Computed values

Formula  Symmetry  Functional  Bulk modulus [GPa]
SrAu<sub>4</sub>CuGa<sub>2</sub>  #166  PBEsol  84
HfTiSnSe<sub>3</sub>S<sub>3</sub>  #8  PET-OMat-S+D3(BJ) (machine-learned potential)  38